Simulation summary

At the GGA-PBEsol level, the (110) facet of TlTaF6 (thallium tantalum fluoride) (space group No. 225) (film thickness 10.0 Å) shows an ionization potential of 8.05 eV. According to PBEsol+U, the (010) facet of SrCuInS3 (strontium copper indium sulfide) (space group No. 11) (film thickness 7.8 Å) has an ionization potential of 5.12 eV. At the LDA level, a sheet of InSbS (space group C2/m) (4 layers) shows an ionization potential of 5.23 eV. At the HISS level, the (11-20) surface of KIrF6 (space group R-3m) (15.2 Å film) shows an ionization potential of 9.57 eV. At the HSE level, the (001) facet of AgBO2 (space group No. 15) (film thickness 7.6 Å) shows an ionization potential of 7.35 eV. According to LDA, the (100) facet of Mg2HfO4 (magnesium hafnium oxide) (space group No. 12) (film thickness 10.6 Å) has an ionization potential of 6.47 eV. According to HSE, the (010) facet of Ca2ZrO4 (calcium zirconium oxide) (space group No. 55) (film thickness 4.9 Å) has an ionization potential of 5.75 eV. At the r2SCAN+rVV10 level, a sheet of CrOCl (space group Pmmn) (2 layers) shows an ionization potential of 6.44 eV. At the HSE level, the (100) facet of InMnF3 (indium manganese fluoride) (space group No. 12) (film thickness 16.2 Å) (remark: not the ground state) shows an ionization potential of 5.88 eV. At the rVV10 level, an ultrathin sheet of ScSiSe3 (space group No. 148) (layer count 4) shows an ionization potential of 6.26 eV. At the mBEEF level, the (010) facet of InAl3As3Sb (space group No. 8) (film thickness 6.3 Å) shows an ionization potential of 5.61 eV. According to GGA-PBEsol, an ultrathin sheet of Sr2ZnO2I2 (space group No. 139) (layer count 3) has an ionization potential of 5.21 eV.